crystal	system	functional	remark	average initial-state O 1s BE shift vs. the same atoms in the defect-free cell [eV]
InGaZnO₄ in the amorphous phase	12 non-hydroxyl O atoms (those within 4 Å of the defect) at interstitial H (charge +1; as a hydroxyl; nearest metals Zn at 2.5 Å, Ga at 2.5 Å, In at 2.6 Å, Zn at 2.6 Å and In at 2.9 Å)	DFT-r2SCAN	not checked against measurements; a learned potential made the glass; includes a lasting rearrangement of the glass; without the cell's charged background, about 0.2 eV higher per unit of positive charge	0.02